First-principles data

Compound  Case  Functional  Remark  Result
α-cristobalite SiO2(101) with 4.9 single Si-OH groups per nm²  reaction O-Mn(iPr-amd)* + H2 → O-MnH* + HiPr-amd (co-reactant's ligand exchange; following O-H* + Mn(iPr-amd)2 → O-Mn(iPr-amd)* + HiPr-amd; the grafted Mn is bonded to one O and one OH of the surface; iPr-amd = N,N'-diisopropylacetamidinato), 1.63 nm² supercell  ωB97M-V//r2SCAN+rVV10  not checked against measurements  adsorption energy before reaction (negative if bound) -0.10 eV; reaction energy (from the separated reactants to the separated products) 1.46 eV; reaction energy (from the separated reactants to the adsorbed products, before desorption) -0.02 eV; desorption energy of the gaseous product 1.49 eV
otherwise H-covered Si(110)  reaction H2O(g) → OH* + H* (dissociative adsorption) at two top atoms that face each other across a trough (bare Si and bare Si), 1.25 nm² cell  RPBE//r2SCAN+rVV10  not checked against measurements  adsorption energy before reaction (negative if bound) 0.02 eV; reaction energy (from the separated reactants to the product) -2.39 eV
Ge(111), with one H on each top Ge atom  etch step (*Ge)3GeCl + HCl(g) → (*Ge)2GeCl2 + *GeH (HCl breaking the Ge-Ge back bond), 1.25 nm² cell  HSE06-D3(BJ)//r2SCAN+rVV10  not checked against measurements  adsorption energy before reaction (negative if bound) -0.27 eV; reaction energy (from the separated reactants to the product) 0.52 eV
fluorinated α-Al2O3 (0001) surface with an F coverage of 15.3 nm⁻²  ligand transfer F* + SiCl4 → Cl* + SiFCl3, which hands Cl to a top Al atom (originally bonded to 3 O and 3 F; already with 2 Cl in place of as many F), 1.37 nm² supercell  r2SCAN+rVV10  not checked against measurements  adsorption energy before reaction (negative if bound) -0.35 eV
β-Si3N4(0001) with 6.0 NH2 and 6.0 NH per nm²  reaction Si-N-H* + Si2Cl6 → Si-N-Si(SiCl3)Cl2* + HCl (next cycle's ligand exchange; following N-H* + SiCl4 → N-SiCl3* + HCl and then N-SiCl3* + NH3 → N-SiCl2(NH2)* + HCl and then N-SiCl2(NH2)* + NH3 → N-SiCl(NH2)2* + HCl and then N-SiCl(NH2)2* + NH3 → N-Si(NH2)3* + HCl; the grafted Si is bonded to one NH of the surface; SiCl3 = trichlorosilyl), 1.50 nm² cell  rev-vdW-DF2//r2SCAN+rVV10  not checked against measurements  adsorption energy before reaction (negative if bound) -0.99 eV; reaction energy (from the separated reactants to the separated products) -0.30 eV; reaction energy (from the separated reactants to the separated products, at the best site found) -0.40 eV; reaction energy (from the separated reactants to the adsorbed products, before desorption) -0.71 eV; desorption energy of the gaseous product 0.41 eV
α-AlF3(01-12), 5c site  ligand transfer F* + SiCl(CH3)3 → Cl* + SiF(CH3)3, which hands Cl to a top Al atom (originally bonded to 5 F), 1.92 nm² supercell  HSE06-D3(BJ)//r2SCAN+rVV10  not checked against measurements  adsorption energy before reaction (negative if bound) -1.09 eV; reaction energy (from the separated reactants to the adsorbed products, before desorption) -1.09 eV
GaN(0001) under +3.0% lateral strain with an adlayer of hydrogen outside the reaction site  reaction NH3(g) + CH3* → NH2* + CH4(g) (exchange with a surface group; the molecule's H atom bonds to the surface group's C atom, and the rest of the molecule stays on the surface) at a surface Ga atom, θ_H = 0.75 ML, neighbouring Ga site occupied by H, cell area 1.11 nm²  rev-vdW-DF2//r2SCAN+rVV10  not checked against measurements  adsorption energy before reaction (negative if bound) -1.70 eV; reaction energy (from the separated reactants to the separated products) -0.56 eV; reaction energy (from the separated reactants to the adsorbed products, before desorption) -0.54 eV; desorption energy of the gaseous product -0.03 eV
monolayer MoS2, with one top S in 16 missing  reaction AlMe3 → AlMe2* + Me* (dissociative adsorption), 1.40 nm² supercell  HSE06-D3(BJ)//r2SCAN+rVV10  not checked against measurements  adsorption energy before reaction (negative if bound) -0.89 eV; reaction energy (from the separated reactants to the product, at the best site found) -0.22 eV